[HSE06 ΔSCF on r2SCAN+rVV10 geometries] amorphous Si3N4 (NH2: 4.3 nm⁻², NH: 4.3 nm⁻²), Si atom (bonded to 2 H and 2 Cl, and to N of the surface) of intact adsorbed SiH2Cl2, coverage = 0.86/nm2 (remark: not checked against measurements; one small patch, and a learned potential made the glass; the surface is metastable, as it has a lower form): Si 2p3/2 BE shift relative to gas-phase SiH2Cl2 (Si bonded to 2 H and 2 Cl) = -2.91 eV
[PBEsol ΔSCF on r2SCAN+rVV10 geometries] clean amorphous InGaZnO4, Si atom (bonded to 3 H and N, and to O of the surface) of intact adsorbed SiH3(NMe2), coverage = 0.86/nm2 (remark: not checked against measurements; one small patch, and a learned potential made the glass; at best metastable, as a reacted form is lower): core-level Si 2p3/2 binding-energy shift (relative to Si bonded to 3 H and N in gaseous SiH3(NMe2)) = -0.10 eV
[r2SCAN ΔSCF on r2SCAN+rVV10 geometries] OH-terminated amorphous SiO2 (4.1 OH nm⁻²), Si atom (in H2ISi; bonded to 2 H and I, and to O of the surface) of the adsorbed product of the step O-H* + SiH2I2 → O-SiH2I* + HI, coverage = 0.69/nm2 (remark: not checked against measurements; one small patch, and a learned potential made the glass; the surface is metastable, as it has a lower form; the product may have lower forms): Si 2p3/2 BE shift relative to gas-phase SiH2I2 (Si bonded to 2 H and 2 I) = -0.05 eV, Si 2p3/2 core-level shift in the initial-state approximation, referenced to Si with 2 H and 2 I bonded neighbours in gaseous SiH2I2 = 0.13 eV, ΔBE_final(Si 2p3/2) (screening term, vs Si bonded to 2 H and 2 I in gas-phase SiH2I2) = -0.18 eV
[r2SCAN ΔSCF on r2SCAN+rVV10 geometries] bare m-HfO2(-111) surface, Si atom (in C4H12NSi; bonded to N and 2 C, and to O of the surface) of reacted SiMe2(NMe2)2 (split into C4H12NSi (on Hf and O) and C2H6N (on Hf)), coverage = 0.76/nm2 (remark: not checked against measurements; other products may be lower): ΔEb(Si 2p3/2) vs. gas-phase (CH3)2Si[N(CH3)2]2 (Si bonded to 2 N and 2 C) = 0.84 eV, initial-state part of the Si 2p3/2 shift (relative to Si bonded to 2 N and 2 C in gaseous SiMe2(NMe2)2) = 1.80 eV, final-state (screening) part of the Si 2p3/2 shift (relative to Si bonded to 2 N and 2 C in gaseous SiMe2(NMe2)2) = -0.96 eV